Calculated properties

| crystal | symmetry | theory | result |
|---|---|---|---|
| InY | Pnma | r²SCAN | ρλ along the worst axis 34.9 ×10⁻¹⁶ Ω m² |
| LaMgCu2 | R-3m | r²SCAN | lightness (L*) 80; a* 0.00; b* coordinate in CIELAB colour space 8; CIELAB chroma C* 8 |
| Zr<sub>3</sub>HfSb<sub>2</sub>As<sub>2</sub> | P3m1 | r²SCAN | modulus of rigidity (G) 63.8 GPa; tensile modulus 162 GPa; Poisson's ratio ν 0.27; volumetric mass density 7.90 g/cm^3; incompressibility K 115 GPa; universal elastic anisotropy index 1.0 |
| AlZn<sub>2</sub>MgLa | I-4m2 | r²SCAN | La 5d orbital occupancy per atom 2.6; centroid of the occupied La 5d PDOS (E<sub>F</sub> = 0) -1.63 eV; La 4f orbital occupancy per atom 0.1; centroid of the occupied La 4f PDOS (E<sub>F</sub> = 0) -1.28 eV; Zn 3d orbital occupancy per atom 9.9; centroid of the occupied Zn 3d PDOS (E<sub>F</sub> = 0) -7.26 eV |
| UCs<sub>2</sub>Se<sub>3</sub> | C2/m | r²SCAN+rVV10 | centroid of the occupied Se 4p PDOS (E<sub>VBM</sub> = 0) -1.92 eV |
| Sn<sub>5</sub>O<sub>10</sub>P<sub>2</sub> | P-1 | r²SCAN | ∂E<sub>g</sub>/∂p -153 meV/GPa; theoretical ∂E<sub>g</sub>/∂(ln V) 2.61 eV; theoretical a<sub>V</sub> (lowest direct gap) 2.61 eV; incompressibility K 17.0 GPa |
| Cu2ZnO4 | I41/a | r²SCAN + SOC | VB spin splitting 0.00 meV; valence-band spin-splitting strength α<sub>v</sub> 0.00 eV Å; spin-splitting energy ΔE (CB) 0.00 meV; conduction-band spin-splitting coefficient α 0.00 eV Å |
| KAgHfSe2S | P21/m | r²SCAN+rVV10 | ΔE<sub>hull</sub> 30 meV per atom; cohesive energy (E<sub>coh</sub>) 4.48 eV atom⁻¹; volumetric mass density 5.86 g/cm^3; formation energy per atom including spin-orbit coupling -1.263 eV atom⁻¹ |
| RbAg2F5 | C2/c | HSE06 | theoretical E<sub>gap</sub> 2.5 eV |
| C<sub>4</sub>H<sub>4</sub>CdN<sub>6</sub>S<sub>4</sub> | C2/c | r²SCAN+rVV10 | hole effective mass at 4° from [10−1] 2.9 mₑ; hole effective mass along b 5.9 mₑ; hole effective mass at 27° from the normal to the ab plane 13 mₑ |
| RbTl<sub>3</sub>Se<sub>2</sub>O<sub>8</sub> | P-3m1 | r²SCAN | E(VB) − E(VB−1) 0.43 eV |
| InZn<sub>2</sub>Mg<sub>2</sub> | P4/mbm | r²SCAN | reflectance (λ = 450 nm) 75 %; reflectance (λ = 550 nm) 64 %; reflectance (λ = 633 nm) 87 %; reflectance (λ = 650 nm) 87 % |
| In<sub>2</sub>AgLiS<sub>4</sub> | I-42m | HSE06 | theoretical direct band gap 2.13 eV; theoretical electronic band gap E<sub>g</sub> with SOC included 2.11 eV |
| Al<sub>3</sub>Ga<sub>4</sub> | C2/m | r²SCAN | E<sub>form</sub> 0.1 eV atom⁻¹ |
| SrPdIn3 | Pnma | r²SCAN | magnitude of the Pd quadrupole coupling constant 12.9 MHz; highest ν<sub>NQR</sub>(Pd) 3.74 MHz |
| BaPdAl3 | I4mm | r²SCAN | interband part of Im ε(ω) at a photon energy of 0.5 eV 25; interband part of Im ε(ω) at a photon energy of 0.75 eV 33; interband part of Im ε(ω) at a photon energy of 1 eV 54; interband part of Im ε(ω) at a photon energy of 1.25 eV 33; interband part of Im ε(ω) at a photon energy of 1.5 eV 26; interband part of Im ε(ω) at a photon energy of 2 eV 14 |
| Ni<sub>5</sub>FeSb | P4/mmm | r²SCAN | EFG tensor eigenvalue V<sub>zz</sub> for Fe -1.42 ×10²¹ V/m²; EFG asymmetry (Fe) 0.00; EFG tensor eigenvalue V<sub>zz</sub> for Sb -9.61 ×10²¹ V/m²; EFG asymmetry (Sb) 0.00; magnitude of the Sb quadrupole coupling constant 126 MHz; highest ν<sub>NQR</sub>(Sb) 37.9 MHz |
| PbAc2I2 | R-3m | r²SCAN shifted to the HSE06 gap + SOC | n(E ⊥ c) at 589 nm 2.31; refractive index for 589 nm light polarised parallel to the c-axis 3.15 |
| Al<sub>3</sub>TiY<sub>2</sub> | R-3m | r²SCAN | EFG tensor eigenvalue V<sub>zz</sub> for Al -3.00 ×10²¹ V/m²; EFG asymmetry (Al) 0.03; magnitude of the Al quadrupole coupling constant 10.6 MHz; highest ν<sub>NQR</sub>(Al) 3.19 MHz |
| C<sub>8</sub>H<sub>6</sub>N<sub>6</sub>NiZn | C2/c | r²SCAN+rVV10 | electron m* at 19° relative to [101] 2.0 mₑ; electron m* at 17° relative to [10−1] 2.2 mₑ; b-axis electron effective mass 2.8 mₑ |
| ordered Na<sub>0.625</sub>Li<sub>0.375</sub>Cl | R-3m | r²SCAN shifted to the HSE06 gap | direct absorption onset at α = 1 μm⁻¹ 6.86 eV; theoretical E<sub>onset</sub> − E<sub>g</sub> 0.01 eV; direct absorption onset at α = 10 μm⁻¹ 7.43 eV; coefficient of direct absorption for 589 nm light 0.00 per μm; photovoltaic efficiency limit of a 0.5 μm film from direct optical transitions 0.0 % |
| Y<sub>6</sub>Te<sub>3</sub>SeS<sub>2</sub> | C2/m | r²SCAN+rVV10 | elastic constant C<sub>44</sub> 60.8 GPa; elastic constant C<sub>55</sub> 60.9 GPa; elastic constant C<sub>66</sub> 38.2 GPa; elastic constant C<sub>15</sub> -27.4 GPa; elastic constant C<sub>25</sub> 27.4 GPa; elastic constant C<sub>35</sub> 0.2 GPa |
| Cu<sub>8</sub>ZrMg<sub>3</sub> | P3m1 | r²SCAN | bare intraband plasma frequency ħω_p 3.72 eV; smallest eigenvalue of the unscreened plasma frequency tensor 3.23 eV; energy of the lowest-lying plasmon 12.17 eV; localized surface plasmon resonance quality factor −ε<sub>1</sub>/ε<sub>2</sub> at 633 nm 0.77; percentage of solar radiation absorbed by an opaque slab 28 %; fraction of daylight transmitted by a 10-nm-thick film 25 % |
| SnGa<sub>3</sub>Cu<sub>4</sub>La<sub>2</sub> | P-4m2 | r²SCAN | d<sub>NN</sub>(Cu–Ga) 2.45 Å; d<sub>NN</sub>(Cu–Sn) 2.60 Å; d<sub>NN</sub>(La–Cu) 3.25 Å |